[B3LYP-D4/C-PCM with 12 explicit outer waters] [Sn(H₂PO₄)₂(H₂O)] dissolved in water, trigonal pyramidal, singlet, ligand bound by 2 phosphoryl O, protonated at phosphoryl O ×4; ligand, in any protonation state: phosphate: ⟨r(Sn–O_phosphoryl)⟩ = 2.179 Å, average Sn–OH₂ bond length = 2.291 Å, n_HB donated to outer-shell waters = 3, number of HOH···solute hydrogen bonds from the outer waters = 4